First-principles data

formula; symmetry; case; theory; remark; result; expt.
AgZnAsSe₄; #82; -; r2SCAN+D3(BJ)-ATM; doubtful; static k value 12; -
Ag2CdGeSe2Te2; C2; -; DFT (LDA); -; frequency of the lowest Γ-point optical mode (negative values denote imaginary frequencies) 29.67 cm⁻¹; -
BaSrHf₂O₆; #146; -; DFT (LDA); -; electron effective mass 0.46 m0; -
InGaAl2P4; P-42m; +1.6% uniaxial strain along [001]; DFT (LDA); -; calculated E_gap 1.3 eV; -
GaB₂N₂P; #119; -; DFT (r2SCAN); -; direction-averaged hole mass mh (harmonic mean) 0.344 m0; -
Zr4GeSi; I422; -; AM05; -; average DOS within approximately ±0.2 eV of the Fermi level 0.509 states/eV per atom; -
ScAg5; F-43m; -; SevenNet-0 (machine-learned potential); without LO-TO splitting; highest optical phonon frequency at Γ 287 cm⁻¹; -
TaAg₃; #187; -; DFT (PBEsol); -; "basal-plane ρe-ph at room temperature 10.89 μΩ cm; c-axis electron-phonon resistivity at room temperature 28.44 μΩ cm; EPC constant λ 0.458; electronic MFP λe (T = 300 K) 9.694 nm"; -
In3Al2As5; Imm2; -; DFT (PBEsol); -; ΔEf -0.3 eV per atom; -
Zr2W3N5; P-6m2; -; hybrid DFT (HSE06); -; average DOS within approximately ±0.2 eV of the Fermi level 0.175 states/eV per atom; -
Ba₃In₂O₆; #139; +2% biaxial strain in the (110) plane; M08-SO; -; calculated minimum direct band gap 5.058 eV; -
Mg3ZnO4; P4/mmm; -3% uniaxial strain along [100]; hybrid DFT (HSE06); -; calculated E_gap 4.5 eV; -
InTaO4; Cmmm; -; hybrid DFT (HSE06); -; calculated E_gap 4.2 eV; -
ScGaWO₆; #163; on the lattice of ScInWO6; DFT (r2SCAN); -; frequency of the lowest Γ-point optical mode (negative values denote imaginary frequencies) -99.75 cm⁻¹; -
Ag2CdGeSe3Te; Cm; -; DFT (PBEsol); -; calculated E_gap 0.0 eV; -
Pb2WO5; C2/c; -; SOGGA; doubtful: it includes the strain energy of another functional's geometry; ΔEf -1.7 eV per atom; -
BAl₃N₂As₂; #156; -; HISS; -; mean atomic volume 14 Å³/atom; -
InGaAlVAs4; Pm; +0.8% uniaxial strain along [100]; hybrid DFT (HSE06); -; mean atomic volume 25 Å³/atom; -
Ti4C3Si; Pmm2; -; DFT (r2SCAN); -; average DOS within approximately ±0.2 eV of the Fermi level 0.382 states/eV per atom; -
MgHg₄Te₅; #119; -; DFT (r2SCAN); -; mean atomic volume 35 Å³/atom; -
RhAsSe; P213; at 10 GPa; DFT (LDA); -; calculated E_gap 1.0 eV; -
MgSiO3; R32; -; GW (G₀W₀@r2SCAN); -; calculated minimum direct band gap 8.529 eV; MgSiO3 (enstatite, Pbca): band gap = 8.8 eV (300 K, normal-incidence specular reflectance)
MnZnGa; P4/nmm; -; hybrid DFT (HSE06); doubtful; frequency of the lowest Γ-point optical mode (negative values denote imaginary frequencies) 64.31 cm⁻¹; -
MgCN₂; #166; +1.5% biaxial strain in the (0001) plane; HSE12; -; calculated minimum direct band gap 6.141 eV; -
Ba₂Sr₂ZnCd; #38; -; vdW-DF-C09; -; mean atomic volume 36 Å³/atom; -
HgIn₄P₄Se; #160; -; GAM; -; direction-averaged hole mass mh (harmonic mean) 0.163 m0; -
YScNb2Ge2; P4mm; -; DFT (PBEsol); -; frequency of the lowest Γ-point optical mode (negative values denote imaginary frequencies) 114.7 cm⁻¹; -
BSF; P3m1; -; r2SCAN+D3(BJ); without LO-TO splitting; highest optical phonon frequency at Γ 1217 cm⁻¹; -
Au₃Ag₂In; #187; -; DFT (PBEsol); -; intrinsic resistivity at 300 K 6 μΩ cm; -
KAlSe₂O₈; #12; -; rMS-RPBEl; -; ΔEf -1.2 eV per atom; -
CoAlSi; #11; -; SevenNet-0 (machine-learned potential); without LO-TO splitting; highest optical phonon frequency at Γ 373 cm⁻¹; -
ZnIn₆SnN₈; #111; -; DFT (PBEsol); -; frequency of the lowest Γ-point optical mode (negative values denote imaginary frequencies) 88.37 cm⁻¹; -